Simulation summary

YNbO4(010) [C2/c] with a ZrMo2(110) [Fd-3m] overlayer; r2SCAN+rVV10; shortest film–substrate distance: 2.01 Å; interface dipole potential step ΔV: -0.330 eV
SrZn2P2(10-11) [P-3m1] with an Ag(111) [Fm-3m] overlayer, lattice match 4; r2SCAN+rVV10; shortest film–substrate distance: 2.59 Å; interface dipole potential step ΔV: 1.35 eV